Simulation summary

compound, space group, theory, calculated band gap [eV]
VO, Pbcm, r²SCAN+U, 2.5
CaNiO3, "Pnma, no. 62", hybrid DFT (HSE06), 0.8